Simulation summary

GaN(101̄0) slab whose top Ga atoms each carry one NH₂ and whose top N atoms each carry one H, reaction N-GaMe2* + N → N-GaMe(CH2)* + NH (hydrogen abstraction by a radical; following N-H* + GaMe3 → N-GaMe2* + CH4; the grafted Ga is bonded to one N and one NH2 of the surface), 0.99 nm² supercell | HSE06-D3(BJ)//r2SCAN+rVV10 (remark: not checked against measurements; no other adsorption site was searched) | reactant adsorption energy (negative if bound) -0.07 eV
hydroxylated (1̄11) face of monoclinic-phase HfO₂ with singly coordinated OH at 2.3 nm⁻² and bridging OH at 2.3 nm⁻², band of the bend of OH bonded to two Hf (the higher in wavenumber of 2 such; one mode per cell) at the reacting site after the step O-H* + ZrCl4 → O-ZrCl3* + HCl, cell area 1.3 nm² | rev-vdW-DF2 (remark: not checked against measurements; the product may have lower forms) | IR band intensity per simulation cell (electric field along the surface normal) 0.7 km/mol
reaction Ru(cymene)(tmm)* → Ru(cyclo[C(C(CH3)2)CHCHC(CH3)CHCH])(tmm)* + H* on Ru(0001) precovered with 10.1 H per nm², 1.59 nm² cell, cymene: p-cymene, tmm: trimethylenemethane | harmonic transition-state theory on rev-vdW-DF2 (remark: this method missed its lab check on clean surfaces' barriers; the search may have missed a lower arrangement of the layer; any barrier to entering the layer is left out; may be too fast, as any rise to the separated fragments isn't counted) | log10 of the unblocked reaction probability per gas-surface encounter at 300 °C (no blocking by the layer) 0.0
Al7BN8 [Cm], Li on Al's site, an ordered alloy, on the 4b site with 4 N neighbours at a mean 1.90 Å, with the pure elements as reservoirs | r2SCAN with HSE06 band edges (remark: a lower state may be missing; not checked against measurements) | defect formation enthalpy with the Fermi energy at midgap 3.42 eV | defect charge state q (E_F at midgap) -2 e
Al₂O₃ (amorphous, 7.2 surface OH per nm²), C atom (in a molecule with no bond to the surface; bonded to H, 2 C and Ru; one of 5 alike) of intact adsorbed (2,4-dimethylpentadienyl)(ethylcyclopentadienyl)ruthenium, 0.90 nm⁻² coverage | HSE06 ΔSCF on r2SCAN+rVV10 geometries (remark: its lab check passed, but had no case like this; one small patch, and a learned potential made the glass; the surface is metastable, as it has a lower form) | E_B(C 1s) (adsorbate-free surface E_vac = 0, calibrated to one experimental line) 289.75 eV
Mg/Si co-substituted wurtzite AlN with cation-site fractions of 8.33% Mg and 8.33% Si, biaxially strained (+3%) (0001) film, single Al₄₀Mg₄Si₄N₄₈ SQS, coherent polarization reversal through the layered hexagonal phase | r2SCAN (remark: not checked against measurements) | ΔE_sw (switching barrier) 218.2 meV per formula unit | energy of the switched state relative to the initial state, with the dopant sites unchanged 2.3 meV per formula unit | ferroelectric polarization P_s along c, half of the total reversal 2P_s 121.2 μC cm⁻²
H_i in a-In-W-O (In:W = 5:1), simulation cell of 165 atoms, sample ID 1, Fermi level at the conduction band bottom, energies vs. ½H₂ | HSE06 (relaxed in HSE06) (remark: a learned potential made the glass; not checked against measurements; includes a lasting rearrangement of the glass) | most-stable-site formation energy (charge -1, OH plus two adjacent trapped electrons) -0.64 eV
shorted FeCAP made of (001)-oriented Pca21 Hf₀.₅Zr₀.₅O₂ and (111)-oriented, nitrogen-terminated HfN electrodes, NaCl-type HfN strained onto a cation-ordered film of 8 cation planes, sharp-interface monodomain model, polarization relative to the cubic CaF₂-type structure | TASK on r2SCAN+rVV10 geometries (remark: the same calculation in HSE06 missed its lab check; the electrode is strained by up to 5.3%; an electrode reconstructed; sensitive to spin) | φ_Bn at the interface where P points from the electrode into the film 1.52 eV | Φ_n (P pointing toward the interface) 0.60 eV | hole barrier height for polarization directed away from the interface 3.79 eV | depth of the valence-band maximum below the electrode Fermi level (P toward the interface) 4.70 eV
quartz (SiO₂) [P3₂21, No. 154], substitutional Sn on the Si site complexed with substitutional Ga on the Si site, most stable configuration of each charge state | HSE06 (remark: the supercell may bias an open shell's anisotropy; not checked against measurements) | change in defect formation energy at -1.5% volumetric strain under hydrostatic deformation, charge state 0 58 meV | change in defect formation energy at +1.5% volumetric strain under hydrostatic deformation, charge state 0 -52 meV | E_form(ε_biax = -2%) − E_form(ε_biax = 0), (001) plane, q = 0 153 meV | E_form(ε_biax = +2%) − E_form(ε_biax = 0), (001) plane, q = 0 -144 meV | E_form(ε = -1%) − E_form(ε = 0), uniaxial σ ∥ [100], q = 0, lowest-energy orientation 20 meV | E_form(ε = +1%) − E_form(ε = 0), uniaxial σ ∥ [100], q = 0, lowest-energy orientation -58 meV
IrAl3 [P63/mmc], Na3As-type structure, in tension along [2-1-10], other stresses relaxed | RPBE (remark: the same calculation in r2SCAN missed its lab check; in r2SCAN an instability sets in before the peak) | ideal tensile strength (first maximum of the true stress) 18.6 GPa
dissociation of adsorbed CH₃CH₂CH into CH₃CH₂C* and H* on Al-terminated ZrAl₃(110) (D0₂₃ structure) | RPBE//rev-vdW-DF2 (remark: not checked against measurements) | reaction energy E_rxn, non-interacting separate adsorbates 0.72 eV
zinc oxide ZnO [P6₃mc, No. 186], Cu interstitial at the c-screw threading dislocation, pure screw, b = [0001] along its own line, minimum-energy core found, single defect in a cell 10.4 Å long along the line | r2SCAN | nearest-neighbor distance of Cu in bulk, q = +1 1.80 Å | Lowdin charge of Cu, bulk defect in charge state +1 0.62 e